DFT results

At the LAK level, Pt₄TiZr₂Si₄ (space group Immm, no. 71) (remark: doubtful: it includes the strain energy of another functional's geometry) shows a ΔEf of -0.93 eV atom⁻¹. At the SCAN+rVV10 level, a tantalum substitutional on indium (TaIn) (6-fold site) in In₃Ni₂ (space group P-3m1, no. 164) (on 1 of 18 sublattice sites) shows an electronic DOS in a window of about ±0.4 eV centered on the Fermi energy of 0.359 states/eV per atom. At the r2SCAN meta-GGA level, the (11-20) facet of PtRu (space group R-3m, no. 166) (8.1-Å-thick slab) shows a workfunction of 5.01 eV. At the optB88-vdW level, a tantalum substitutional on tin (TaSn) in A15 SnMo₃ (space group Pm-3n, no. 223) (on 1 of 8 sublattice sites) shows an electronic DOS in a window of about ±0.4 eV centered on the Fermi energy of 0.623 states/eV per atom. According to SevenNet-0 (machine-learned potential), a neutral vacancy on the zinc sublattice (VZn) (site 5 of 5) in ordered ZnS₀.₅Se₀.₃₇₅Te₀.₁₂₅ (space group Pmm2, no. 25) (32-atom supercell, referenced to the pure elements) has an E_f of 2.62 eV. According to r2SCAN meta-GGA, the (10-10) surface of NaYTl2Cl6 (space group R-3) (8.7 Å film) has an ionization potential (IP) of 6.62 eV. At the r2SCAN meta-GGA level, FeNi6 (space group I4/mmm) shows a net magnetic moment μ of 1.03 μB/atom. At the HSE06 hybrid DFT level, an indium substitutional on lead (InPb) (site 2 of 2) in Pb₂IrLiO₆ (space group R3, no. 146) (on 1 of 8 sublattice sites) shows a substitutional energy of -1.39 eV. According to HSE06 hybrid DFT, the (010) surface of Ca2CrNbO6 (space group P21/c) (5.5 Å film) (remark: not the ground state) has a theoretical VBM–CBM gap of 3.29 eV. According to SevenNet-l3i5 (machine-learned potential), the (110) facet of CuNiRu₂ (space group P4/mmm, no. 123) (7.2-Å-thick slab) has a surface formation energy of 2.20 J/m². According to r2SCAN meta-GGA, SrTiF5 (space group C2/c) has a largest local magnetic moment (spin contribution) of 0.759 μB. At the rVV10 level, a neutral vacancy on the selenium sublattice (VSe) (site 1 of 4) in ReTa₃Se₈ (space group Imm2, no. 44) (24-atom supercell, referenced to the pure elements) shows an E_f of 2.97 eV. According to vdW-DF3-opt1, the (11-20) facet of In₃Te₂ (space group R-3m, no. 166) (8.6-Å-thick slab) (remark: doubtful: it includes the strain energy of another functional's geometry) has a surface formation energy of 0.42 J/m². According to r2SCAN meta-GGA, a niobium substitutional on tantalum (NbTa) in Ru₂TaTi₃ (space group P4/mmm, no. 123) (on 1 of 4 sublattice sites) has a length of lattice vector a of 3.071 Å, a cell length c of 9.802 Å, a mean dopant-site bond length (CN = 14) of 2.989 Å and a per-atom volume change ΔV/V0 of 0.016 %. According to DFT (PBEsol), the (11-20) facet of SnIn₂Au₂Pd₃ (space group R3m, no. 160) (11.1-Å-thick slab) (remark: doubtful: the cells may differ in a second way, such as a distortion that only some of them made, so their differences needn't come from the stated change) has a surface formation energy of 0.85 J/m². According to HSE06 hybrid DFT, Pt₃NiO₈ (space group P-3m1, no. 164) (remark: doubtful) has a CBM effective mass of 2.05 m₀.